1. In5Sc6Ti (Cmmm): r²SCAN net magnetization 0.30 μB/atom